Simulation summary

- palmierite-type Ba3Nb2O8 in R-3m: r²SCAN mean electronic dielectric constant ε$_∞$ 3.560, polarization-averaged long-wavelength refractive index 1.887, double refraction (n$_e$ − n$_o$) 0.031